* BAs(110) [F$\bar{4}$3m]/BaTiO$_3$(110) [P4mm] interface: r2SCAN+rVV10 separation work 1.47 J m-2, minimum atom–atom distance between film and substrate 1.42 Å, interface dipole 1.41 eV
* Ag(110) [Fm$\bar{3}$m]/CdS(110) [F$\bar{4}$3m] interface: r2SCAN+rVV10 minimum atom–atom distance between film and substrate 2.52 Å, interface dipole -0.915 eV
* a-SiO$_2$ covered by AuTa: r2SCAN meta-GGA (remark: a learned potential made the glass) eWF 4.31 eV, work function of the separated electrode 4.42 eV, unrelaxed work of separation 0.355 J m-2
* V$_3$B$_2$(100) [P4/mbm]/ZnSnAs$_2$(100) [I$\bar{4}$2d] interface: r2SCAN+rVV10 minimum atom–atom distance between film and substrate 2.17 Å, interface dipole -0.191 eV